{"formula": "Ca4As2ClI", "sg": "R-3m", "xc": "HSE06", "lowest q = 0 optical phonon frequency ν_opt (minus sign if imaginary) [cm-1]": 39.17}
{"formula": "tetragonal Heusler Rh2FeSb", "xc": "SevenNet-l3i5 (machine-learned potential)", "cell volume per atom [Å³/atom]": 15.2}
{"formula": "Sr3NiO4", "sg": "R-3c", "xc": "PBEsol", "conduction-band effective mass [mₑ]": 2.83}
{"formula": "SrMgAgBi", "sg": "F-43m", "xc": "PBEsol", "remark": "doubtful", "D(E) averaged from about 0.2 eV below to about 0.2 eV above EF [states/eV per atom]": 0.127}
{"formula": "ZrGe2C3", "sg": "Imm2", "xc": "LDA", "calculated band gap [eV]": 0.80}
{"formula": "NaY2AgSe4", "sg": "P2/m", "case": "-1% uniaxial strain along [010]", "xc": "SevenNet-l3i5 (machine-learned potential)", "strain energy [meV atom⁻¹]": 0.551, "uniaxial stress (tension positive) [GPa]": -0.694}
{"formula": "AgInTe2O8", "sg": "C2/m", "case": "under biaxial strain of +3% in the (001) plane", "xc": "HSE06", "lowest q = 0 optical phonon frequency ν_opt (minus sign if imaginary) [cm-1]": 33.19}
{"formula": "Au3In", "sg": "Pm-3m", "xc": "r2SCAN", "c44 [GPa]": 16.87, "Poisson's ratio (Voigt–Reuss–Hill average)": 0.446, "vL (polycrystal) [km s⁻¹]": 3.050, "transverse wave speed cT in a polycrystalline solid [km s⁻¹]": 0.952, "ΘD (elastic) [K]": 122.2}